| compound | space group | system | functional | remark | result |
|---|---|---|---|---|---|
| hafnium zirconate (HfZrO4) | Pc, No. 7 | (Ta_Hf–La_Zr) defect complex, polar orthorhombic phase, Hf and Zr in alternate (001) planes, charge 0, atom: Ta with 7 O at 1.93 to 2.30 Å, part of the defect | r2SCAN ΔSCF | such values missed their lab check, which had only other elements; the frozen core may make Ta's shifts 10 to 20% too large | ΔE_B(Ta 4f) relative to Ta_Hf (q = +1) -0.28 eV; initial-state component of the Ta 4f XPS chemical shift, referenced to tantalum substituting for hafnium in the +1 charge state -0.30 eV; Ta 4f XPS shift due to final-state effects (referenced to tantalum substituting for hafnium in the +1 charge state) 0.02 eV |
| amorphous Al2O3 between TaN(001) electrodes with 4.8 more O per nm² | - | Ta atom (bonded to 1 O at 2.08 Å, 5 N at 2.13 to 2.36 Å and 1 F at 2.18 Å; bonded to the added F; in the electrode's outer plane) at interstitial F (2.0 Å into the amorphous Al2O3 from the electrode's outer plane) in a stack | PBEsol ΔSCF on r2SCAN geometries | atoms' shifts narrowly missed their lab check; one small model of the interface; the stack has a lower, rebuilt form | Ta 4f BE shift vs. the same atom without the defect 0.17 eV; Ta 4f ΔBE, initial-state part (with defect minus without, same atom) 0.27 eV; final-state component of the Ta 4f CLS vs. the same atom in the defect-free cell -0.10 eV |
| metal-insulator-metal stack (amorphous HfO2, TaN(001) electrodes, O excess of 4.8 atoms/nm²) | - | Ta atom (bonded to 5 N at 2.17 to 2.27 Å and 1 Ta at 2.85 Å; 2.1 Å from the defect's centre; 4.5 Å into the electrode from the electrode's other outer plane) at an N vacancy (4.4 Å into the electrode from the electrode's outer plane) in a stack | PBEsol ΔSCF on r2SCAN geometries | atoms' shifts narrowly missed their lab check; one small model of the interface; the stack has a lower, rebuilt form | Ta 4f BE shift vs. the same atom without the defect -0.57 eV; Ta 4f ΔBE, initial-state part (with defect minus without, same atom) -0.70 eV; final-state component of the Ta 4f CLS vs. the same atom in the defect-free cell 0.13 eV |
| 2H-WSe2 | P63/mmc | Cl on Se's site next to Ta on W's site, 2H polytype, at the measured lattice, charge 0, atom: Ta with 1 Cl at 2.50 Å and 5 Se at 2.54 to 2.56 Å, part of the defect | r2SCAN ΔSCF | such values missed their lab check, which had only other elements; the frozen core may make Ta's shifts 10 to 20% too large | ΔE_B(Ta 4f) relative to Ta_W (q = -1) 0.67 eV; initial-state component of the Ta 4f XPS chemical shift, referenced to tantalum substituting for tungsten in the -1 charge state 0.68 eV; Ta 4f XPS shift due to final-state effects (referenced to tantalum substituting for tungsten in the -1 charge state) -0.01 eV |